DFT results

Task: estimate the LAK result for AlGa4AsSb4 in #8.
Answer: Ga5AsSb4–Al5AsSb4 mixing energy (Cm endmembers as reference) 6.819 meV per atom